monoclinic gallium oxide, C incorporated on the Ga sublattice, 4i lattice site, nearest-neighbour shell of 4 O atoms, mean separation 1.85 Å by DFT-r2SCAN => Bader charge of the C atom in charge state +1 2.34 e
ordered In$_{0.75}$Al$_{0.25}$As in No. 215, C incorporated on the Al sublattice, ordered alloy by r2SCAN+rVV10 => Bader charge of the C atom in charge state +1 -0.82 e, Bader charge of the C atom in charge state 0 -0.70 e
interstitial C in a stack of amorphous Al$_2$O$_3$ between Mo(110) electrodes with 6.2 more O per nm², defect density = 8.9×10¹³ cm⁻², located in the electrode's outer plane at interface 1 by LAK (remark: one site in one model) => Bader charge on C -1.58 e
clean InN(0001)-(2×2) surface with In adatoms, neutral C atom on N's site, surface supercell of 1.30 nm² by r2SCAN+rVV10 (remark: the polar slab has an unscreened field) => Bader charge of the C atom (in the second atomic layer) -1.42 e, Bader charge of the C atom (in the sixth atomic layer) -1.51 e
C interstitial in an electrode/dielectric/electrode stack of (001)-oriented monoclinic HfO$_2$ between Ti$_3$AlC(001), defect density = 7.5×10¹³ cm⁻², located in the electrode's outer plane at interface 1 by LAK (remark: one site in one model) => Bader charge on C -2.69 e
zinc-blende gallium phosphide, C incorporated on the P sublattice by DFT-r2SCAN => Bader charge of the C atom in charge state -1 -1.45 e
tellurobismuthite (bismuth telluride), C incorporated on the Bi sublattice by r2SCAN+rVV10 => Bader charge of the C atom in charge state 0 -0.97 e, Bader charge of the C atom in charge state -1 -0.91 e
trigonal Te in P3121, C on Te's site by r2SCAN+rVV10 => Bader charge of the C atom in charge state 0 -0.98 e, Bader charge of the C atom in charge state -1 -1.02 e, Bader charge of the C atom in charge state -2 -1.09 e
yttrium aluminum nitride (YAl$_3$N$_4$) in No. 8, C incorporated on the N sublattice, chemically ordered alloy, host site 2a with 2 Al/2 Y coordination, d$_{avg}$ = 1.99 Å by DFT-r2SCAN (remark: this charge state isn't settled; may be far off, from a poor partition) => Bader charge of the C atom in charge state +4 0.60 e, Bader charge of the C atom in charge state +3 0.44 e, Bader charge of the C atom in charge state +2 -1.18 e, Bader charge of the C atom in charge state 0 -2.06 e, Bader charge of the C atom in charge state -1 -2.52 e
cristobalite-like germanium diselenide in No. 122, C interstitial by r2SCAN+rVV10 => Bader charge of the C atom in charge state +2 -0.80 e, Bader charge of the C atom in charge state +1 -1.03 e, Bader charge of the C atom in charge state 0 -1.04 e, Bader charge of the C atom in charge state -1 -1.13 e, Bader charge of the C atom in charge state -2 -1.17 e
baddeleyite (zirconia), C incorporated on the O sublattice, 4e site, 3 Zr + 1 O neighbors, mean distance 2.21 Å by DFT-r2SCAN (remark: this charge state isn't settled) => Bader charge of the C atom in charge state +6 2.33 e, Bader charge of the C atom in charge state +4 1.07 e, Bader charge of the C atom in charge state +3 0.54 e, Bader charge of the C atom in charge state +1 -0.46 e, Bader charge of the C atom in charge state -1 -1.43 e, Bader charge of the C atom in charge state -2 -1.73 e
PZT 50/50 in No. 160, C incorporated on the O sublattice, occupying Wyckoff position 9b, surrounded by 1 zirconium, 1 titanium and 1 lead atoms at 2.19 Å on average by DFT-r2SCAN => Bader charge of the C atom in charge state +6 2.29 e, Bader charge of the C atom in charge state -2 -1.66 e